{"formula": "LiRhAl2", "sg": "Fm-3m", "case": "neutral missing aluminum atom (v_Al), 32-atom cell, from the pure elements", "xc": "PBEsol", "defect formation energy [eV]": 2.19}
{"formula": "Nb8As3P5", "sg": "Cm", "case": "neutral interstitial arsenic (As_i), 32-atom cell, from the pure elements", "xc": "PBE", "remark": "doubtful: it includes the strain energy of another functional's geometry", "defect formation energy [eV]": 4.55}
{"formula": "Pt2Al3", "sg": "P-3m1", "case": "neutral interstitial oxygen atom (O_i), under -0.8% of biaxial strain in the (0001) plane, 30-atom cell, Al-rich", "xc": "SevenNet-0 (machine-learned potential)", "defect formation energy [eV]": -0.67}
{"formula": "GeSi3O8", "sg": "P2/m", "case": "neutral interstitial oxygen (O_i), 48-atom cell, from the pure elements", "xc": "PBE", "defect formation energy [eV]": 4.70}
{"formula": "lanthanum dititanate (La2Ti2O7)", "sg": "Cmc2_1", "case": "neutral interstitial fluorine atom (F_i), 44-atom cell, from the pure elements", "xc": "r2SCAN+D3(BJ)-ATM", "remark": "doubtful: it includes the strain energy of another functional's geometry", "defect formation energy [eV]": -0.96}
{"formula": "In5P4As", "sg": "Cm", "case": "neutral As-on-In antisite (site 2 of 5), 30-atom cell, from the pure elements", "xc": "PBEsol", "remark": "doubtful", "defect formation energy [eV]": 1.86}
{"formula": "W2Se3Te", "sg": "P3m1", "case": "neutral missing selenium atom (v_Se) (site 3 of 3), 24-atom cell, from the pure elements", "xc": "rev-vdW-DF2", "defect formation energy [eV]": 3.13}
{"formula": "CaCd3", "sg": "Pm-3m", "case": "neutral interstitial cadmium (Cd_i), 32-atom cell, Cd-rich", "xc": "PBE", "remark": "doubtful: it includes the strain energy of another functional's geometry", "defect formation energy [eV]": -0.79}
{"formula": "LiNaAg2O2", "sg": "C2/c", "case": "neutral sodium-on-lithium antisite (Na_Li), 24-atom cell, from the pure elements", "xc": "PBE", "defect formation energy [eV]": 0.69}
{"formula": "WMo3S2Se6", "sg": "Cm", "case": "neutral missing molybdenum atom (v_Mo) (site 1 of 3), 24-atom cell, from the pure elements", "xc": "PBE+D3(BJ)", "defect formation energy [eV]": 5.42}
{"formula": "Ni3RuSi8", "sg": "Pm-3m", "case": "neutral missing silicon atom (v_Si), 24-atom cell, from the pure elements", "xc": "MACE-MPA-0 (machine-learned potential)", "defect formation energy [eV]": 1.27}
{"formula": "boron nitride (BN)", "sg": "P-6m2", "case": "neutral missing nitrogen atom (v_N) (site 2 of 2), under -3% of biaxial strain in the (0001) plane, 36-atom cell, B-rich", "xc": "rev-vdW-DF2", "defect formation energy [eV]": 4.34}